clean Ru(0001) vs. amorphous SiO₂ with 4.1 OH/nm², initial uptake of tricarbonyl(trimethylenemethane)ruthenium after the inhibitor butanal (100 Pa; a layer with a one-molecule gap in each cell wherever it stays), partial pressure of the precursor: 10 Pa / transition-state theory on r²SCAN+rVV10 (no better than guessing on published processes) (remark: this method missed its lab check on sticking probabilities; first steps on ideal surfaces, not a film's selectivity; one patch of a glass that a learned potential made; the limits are for a further step that takes 1 s or no time; the reference surface relaxed to a lower form; the slab has a lower form; this approach missed its lab check on selectivity; uptake on Ru(0001) is rough) / lower estimate of log10 of the relative uptake rate, Ru(0001) vs. SiO₂, at T = 250 °C: 6.5 / lower estimate of log10 of the relative uptake rate, Ru(0001) vs. SiO₂, at T = 350 °C: 5.8 / upper estimate of log10 of the uptake rate on Ru(0001) relative to SiO₂ at 250 °C: 8.0 / upper estimate of log10 of the uptake rate on Ru(0001) relative to SiO₂ at 350 °C: 9.1